At the PBEsol level, a (110) film of Au (about 9 Å thick, with Cu for the outermost Au) shows a mean distance to the nearest neighbour of 2.567 Å.

At the PET-OMat-S (machine-learned potential) level, monoclinic ordered Zn₀.₂Cd₀.₈S₀.₂Se₀.₄Te₀.₄ (Cm) shows a bulk modulus of 43 GPa.